Computed values

Q: What does r2SCAN+rVV10 give for RuTa3Se8 [Cm]?
A: The density of states N(E) averaged over approximately E_F ± 0.4 eV is 0.426 states/eV per atom.

Q: What does N12 give for Cu4Pt3Pd [Im-3m]?
A: The theoretical band gap is 0.00 eV.

Q: What does r²SCAN give for RhCoRu6Sc8 [Cmmm]?
A: The theoretical band gap is 0.00 eV.

Q: What does HSE give for N substituting for O (site 2 of 3) in Sr2Cu3O5 [Cmmm] (1 in 20) (remark: doubtful: the cell isn't fully relaxed)?
A: The energy of substitution is 3.77 eV.

Task: estimate the optB88-vdW result for V2Nb2B3 [C2/m].
Answer: density of states N(E) averaged over approximately E_F ± 0.4 eV 0.487 states/eV per atom

Q: What does PET-OMat-S (machine-learned potential) give for PtNiV3 [Cmcm] (remark: doubtful: the cell and its end members may not have kept one structure)?
A: The mixing energy relative to V3Ni2 and V3Pt2 in the I4/mmm structure is -26.20 meV per atom.

Task: estimate the HSE result for MgNa3HP2O8 [P-1].
Answer: theoretical width of the largest electronic gap close to E_F 6.935 eV and theoretical HOMO-LUMO gap 6.935 eV

Q: What does SG4 give for PbZnCdGeAs4 [I-4]?
A: The atomic volume is 25.7 Å³/atom.

Task: estimate the GFN1-xTB (tight binding) result for Bi4STe2Se3 [Cm].
Answer: Hill shear modulus 21.32 GPa, modulus of elasticity (Hill average) 56.60 GPa, maximum phonon frequency at Γ (simulation cell) 261.6 cm^-1, mixing energy relative to Bi4STe5 and Bi4SSe5 in the Cm structure -4.508 meV per atom and ν_VRH 0.327

Q: What does r²SCAN give for a neutral copper-site vacancy (4-fold site) in Cu2MgO4 [Imma] (cell size N_atoms = 28)?
A: The average outward breathing displacement of the defect's nearest neighbours is 0.172 Å and the max. displacement of host atoms is 0.217 Å.

Task: estimate the r²SCAN result for Ta4Hf3C7 [P-1].
Answer: density of states N(E) averaged over approximately E_F ± 0.4 eV 0.257 states/eV per atom

Task: estimate the HSE result for a (10-10)-oriented surface of GaZr3Hf3Sb2 [P-62m] (19.5 Å thin film).
Answer: electron work function 3.60 eV

Q: What does r²SCAN give for PbCdZn2Se4 [I-4]?
A: The enthalpy of formation is -0.68 eV/atom.

Q: What does rVV10 give for selenium substituting for sulfur (site 2 of 3) in PdTa2S6 [C2/m] (sublattice concentration 1/18)?
A: The density of states N(E) averaged over approximately E_F ± 0.4 eV is 0.133 states/eV per atom.

Q: What does GGA-PBEsol give for Fe substituting for Si in HfPtSi [Pnma] (1 in 8) (remark: doubtful: the moment doesn't fit the electron count, so bands are partly filled on this k-mesh)?
A: The net μ_spin per cell is 1.379 μ_B and the maximum local spin moment is 1.349 μ_B.

Q: What does r²SCAN give for a (100) slab of PdTa8 (thickness t ≈ 10 Å)?
A: The electron work function is 3.87 eV.

Task: estimate the GGA-PBEsol result for a (0 1 0)-oriented surface of Al5NAs4 [Cm] (5.8 Å thin film).
Answer: IP 5.32 eV

Task: estimate the GGA-PBEsol result for a neutral Te-on-Sn antisite in a sheet of Sn2TeSe6 (27-atom cell).
Answer: theoretical width of the largest electronic gap close to E_F 0.599 eV and theoretical HOMO-LUMO gap 0.599 eV

Q: What does GGA-PBEsol give for a (0 1 0)-oriented surface of WHf3C4 [C2/m] (4.8 Å thin film)?
A: The surface energy σ is 3.62 J/m².

Q: What does GGA-PBEsol give for a neutral Ir vacancy (site 2 of 3) in La2TiIr4Ge3 [P-4m2] (30-atom cell, from the pure elements)?
A: The defect formation energy is 1.76 eV.

Q: What does r²SCAN give for GeC (germanium carbide) [P-6m2]?
A: The theoretical band gap is 0.75 eV.

Q: What does CAM-B3LYP give for a neutral native cesium interstitial in TiCsTe2 [C2/c] (cell size N_atoms = 32) (remark: doubtful)?
A: The theoretical width of the largest electronic gap close to E_F is 4.387 eV and the theoretical HOMO-LUMO gap is 4.387 eV.

Q: What does r²SCAN give for potassium substituting for rubidium in AlRbCs2Cl6 [Fm-3m] (sublattice concentration 1/4)?
A: The energy of substitution is -0.12 eV.

Task: estimate the GGA-PBEsol result for ordered Sn0.5Si0.125Ge0.375 [P3m1].
Answer: density of states N(E) averaged over approximately E_F ± 0.4 eV 0.072 states/eV per atom and mixing energy relative to SnGe and SnSi in the P63/mmc structure 3.099 meV per atom